Computed values

Compound	Space group	System	Functional	Result
SrPt4Ge12	Im-3	-	HSE06	DOS within ~0.4 eV of EF 0.424 states/eV per atom
Pd2PtY3Mg3	#157	neutral Pt on the Y site, periodic cell with 54 atoms	PBEsol	DOS within ~0.4 eV of EF 0.668 states/eV per atom
AlIn3P4	#166	-	MVS	DOS within ~0.4 eV of EF 0.339 states/eV per atom
In4GeS3	#59	-	vdW-DF-cx	DOS within ~0.4 eV of EF 0.233 states/eV per atom
4Hc-tantalum diselenide	-	Te substitutional on Se (site 2 of 4), 1 out of 24	rVV10	DOS within ~0.4 eV of EF 0.694 states/eV per atom
TaWSiC3	Cm	-	r2SCAN	DOS within ~0.4 eV of EF 0.359 states/eV per atom; polycrystalline shear modulus in the Voigt-Reuss-Hill approximation 100.6 GPa; VRH-averaged elastic modulus E 263.7 GPa; Poisson's ratio νH in the Hill approximation 0.311; longitudinal sound velocity vl (polycrystalline) 6.185 km/s; isotropic aggregate VS 3.239 km/s
Zn5AuCa6	#12	In substitutional on Zn (next to 8 Ca), 1 out of 15	SG4	DOS within ~0.4 eV of EF 0.626 states/eV per atom
molybdenum diphosphide (MoP2)	#36	Nb substitutional on Mo, 1 out of 12	r2SCAN	DOS within ~0.4 eV of EF 0.195 states/eV per atom
Cu8CaAs4	#87	-	r²SCAN+SOC	DOS within ~0.4 eV of EF 0.297 states/eV per atom
MnTi4Se8	#166	-	PBEsol	DOS within ~0.4 eV of EF 0.545 states/eV per atom; DOS spin polarization near EF 1.73 %; maximum local spin moment 4.022 μ_B
Mn6Nb7	#166	-	r2SCAN	DOS within ~0.4 eV of EF 0.822 states/eV per atom; DOS spin polarization near EF 3.99 %; maximum local spin moment 2.514 μ_B
WNb2Si2	#127	-	LDA	DOS within ~0.4 eV of EF 0.583 states/eV per atom
Co3Ti2Y	#123	Hf substitutional on Ti, 1 out of 8	HSE06	DOS within ~0.4 eV of EF 0.343 states/eV per atom; DOS spin polarization near EF 47.77 %; total magnetization of the cell 8.669 μ_B; maximum local spin moment 1.753 μ_B
Zr6IrTe2	P31m	neutral Zr vacancy (14-fold site), 27-atom cell	HSE06	DOS within ~0.4 eV of EF 0.555 states/eV per atom
Co2RhIrZr4	#38	-	rVV10	DOS within ~0.4 eV of EF 0.652 states/eV per atom
VTa2TiSi8	#5	neutral Ti on the Si site (next to 2 Si, 4 Ta and 2 V), periodic cell with 36 atoms	HSE06	DOS within ~0.4 eV of EF 0.339 states/eV per atom
delta-Sb2Te	-	Ga substitutional on Sb (site 2 of 3), 1 out of 24	r²SCAN+rVV10	DOS within ~0.4 eV of EF 0.203 states/eV per atom
NbNi4Al	F-43m	-	HSE06	DOS within ~0.4 eV of EF 0.653 states/eV per atom
Zr3CoPtNiAl3	P3	neutral Zr vacancy, 27-atom cell	r²SCAN-L	DOS within ~0.4 eV of EF 0.608 states/eV per atom
Zn9Pt2Y3	#12	neutral vacant Y site (next to 2 Pt and 14 Zn), periodic cell with 28 atoms	r2SCAN	DOS within ~0.4 eV of EF 0.436 states/eV per atom
Ag2BaBSe4	#121	neutral vacant B site, periodic cell with 32 atoms	r²SCAN+rVV10	DOS within ~0.4 eV of EF 0.396 states/eV per atom
ThSi2-type yttrium disilicide	#141	Sr substitutional on Y, 1 out of 10	rMS-RPBEl	DOS within ~0.4 eV of EF 0.416 states/eV per atom
HfTe2	P63mc	neutral O interstitial, 24-atom cell	mBEEF	DOS within ~0.4 eV of EF 0.138 states/eV per atom
Mn4MoV	#216	neutral vacant Mo site, periodic cell with 24 atoms	HSE06	DOS within ~0.4 eV of EF 0.813 states/eV per atom
Mg3Y2Cu	R-3m	-	r²SCAN+D3(BJ)+SOC	DOS within ~0.4 eV of EF 0.797 states/eV per atom
Ga2NP	#8	Si substitutional on Ga (site 1 of 6), 1 out of 12	PBEsol	DOS within ~0.4 eV of EF 0.115 states/eV per atom
Nb2Zr2CN	#99	Hf substitutional on Zr (next to 1 N), Hf doping level: 12.5%	PBEsol	DOS within ~0.4 eV of EF 0.723 states/eV per atom
InZr2N MAX phase	-	Se substitutional on N, 1 out of 8	HSEsol	DOS within ~0.4 eV of EF 0.340 states/eV per atom
Ta2CaBaO6	#123	neutral vacant O site (6-fold site), periodic cell with 30 atoms	PBEsol	DOS within ~0.4 eV of EF 0.244 states/eV per atom
Ba6SrCa5Mg4	C2/m	-	PBEsol	DOS within ~0.4 eV of EF 1.229 states/eV per atom; ΔH_mix relative to Ba3Sr3Mg2 (Immm) and Ba3Ca3Mg2 (Immm) -0.400 meV per atom
Sc4Ir7Ge6	Im-3m	W substituting for Sc, 1 in 8	r²SCAN-L	DOS within ~0.4 eV of EF 0.438 states/eV per atom
CrMo3Hf2	#166	Cu substitutional on Cr, 1 out of 4	PBEsol	DOS within ~0.4 eV of EF 0.760 states/eV per atom